Q: What does r2SCAN+rVV10 give for Bi_{In} in thortveitite-type indium pyrosilicate (1 in 6)?
A: The ΔE_sub is 1.43 eV.

Q: What does DFT (r2SCAN) give for a (110)-oriented slab of CaGaScZn (about 7 Å thick, with Ba for the outermost Ca)?
A: The work function is 2.34 eV.

Task: estimate the DFT (PBEsol) result for neutral V_{Mg} (site 1 of 2) in ordered Mg0.75Cd0.25F2 (Cmmm, no. 65) (24-atom cell).
Answer: mean radial displacement of the defect's first coordination shell (positive outward) 0.170 Å and max. displacement of host atoms 0.238 Å

Q: What does DFT (PBEsol) give for Cr substituting for V in a sheet of HfZrVS6 (1 in 4)?
A: The work function is 5.95 eV.

Task: estimate the PET-MAD-S 1.6 (machine-learned potential) result for neutral V_{Zr} in Ge3Pd3SiZr (Pm, no. 6) (32-atom cell, from the pure elements) (remark: doubtful: it relaxed to a cell whose proportions differ from the given one's by over 8%).
Answer: formation enthalpy 2.21 eV

Q: What does hybrid DFT (HSE06) give for neutral V_{La} in CaIn2LaNi4 (Pmm2, no. 25) (32-atom cell)?
A: The electronic density of states near the Fermi level (within about 0.4 eV) is 0.519 states/eV per atom.

Task: estimate the hybrid DFT (HSE06) result for strontium tellurate (C2/c, no. 15).
Answer: a-axis lattice constant 7.375 Å, b-axis length 11.49 Å and c-axis lattice parameter 4.958 Å

Task: estimate the N12 result for In substituting for Al in Hf3AlN (Cmcm) (1 in 6) (remark: doubtful: the cell isn't fully relaxed).
Answer: ΔE_sub 0.48 eV

Q: What does HISS give for the (110) surface of NbW5Mo4 (P4/mmm) (4.5 Å film)?
A: The work function is 4.72 eV.

Q: What does PBEsol+D3(BJ) give for In_{Al} in Al2Ca2Se5 (P-3m1, no. 164) (1 in 8)?
A: The calculated widest band gap in the vicinity of the Fermi level is 0.569 eV and the calculated occupied-unoccupied gap is 0.569 eV.

Task: estimate the DFT (r2SCAN) result for the (101) surface plane of MnTa4 (I4/m, no. 87) (8.6 Å film).
Answer: average nearest-neighbor distance ⟨d_NN⟩ 2.544 Å, slab thickness between the outermost nuclei 7.778 Å and shortest nearest-neighbor distance 2.376 Å

Q: What does DFT (r2SCAN) give for Pb_{In} (11-fold site) in Au4BaIn6 (P-6m2, no. 187) (1 in 18)?
A: The a-axis lattice constant is 8.240 Å, the c-axis lattice parameter is 4.455 Å, the ⟨d⟩ from the doped site to its 11 NNs is 3.204 Å and the change in average atomic volume is 1.233 %.